Calculated properties

Within r²SCAN, As2Se3 (space group Pbcn) is found to have a magnetic moment per atom of 0.00 μ_B/atom.

Within r2SCAN+rVV10, Cu3Ga2Sb3 (space group P2_1/c) is found to have a volume per atom of 21.2 Å³ per atom.

Within r²SCAN, Cu2RuO6 (space group P1) is found to have a magnetic moment per atom of 0.00 μ_B/atom.

c-BAs was studied in derived from diffusion Monte Carlo on cohesion (with LDA's fixed nodes) and from the RPA on formation and cohesion (on r2SCAN's orbitals), where its cohesive energy missed by the RPA equals 0.30 eV/atom.

The (100) surface of KLiLa5MoTc4O18 (space group P1) was studied in r²SCAN (remark: may be polar), where its specific surface energy equals 1.37 J m-2.

Al4BC (space group P3m1) was studied in r²SCAN, where its D_calc equals 2.66 g cm⁻³, its energy relative to the most stable decomposition products equals 241 meV atom⁻¹, its cohesive energy (E_coh) equals 4.62 eV/atom and its electronic density of states at the Fermi level N(E_F) equals 0.15 per eV per atom.

FeV2O5 (space group P-1) was studied in r2SCAN+U, where its volume per atom equals 12.2 Å³ per atom.

Within r2SCAN+rVV10, ScAlZrSe5 (space group P-1) is found to have a formation energy of -1.43 eV/atom.

Na14Cu2Os7Ta9O48 (space group R-3) was studied in r2SCAN+U, where its volume per atom equals 11.4 Å³ per atom.

Within r2SCAN+rVV10, SbI (space group C2/m) (no spin) is found to have a volume per atom of 38.3 Å³ per atom.

α-SnSe (space group Pnma) was studied in vdW-DF3-opt2, where its D_calc equals 6.13 g cm⁻³, its energy relative to the most stable decomposition products equals -92 meV atom⁻¹ and its electronic density of states at the Fermi level N(E_F) equals 0.01 per eV per atom. Experimentally, SnSe (Pnma) has a density of 6.13 g/cm³.

Zn3NiS5 (space group Pmn2_1) was studied in r2SCAN+rVV10, where its maximum magnetic moment on an individual atom equals 1.35 μB, its saturation magnetic polarisation J_s equals 0.00 T and its E(lowest non-FM order) − E(FM) equals -151 meV per magnetic atom.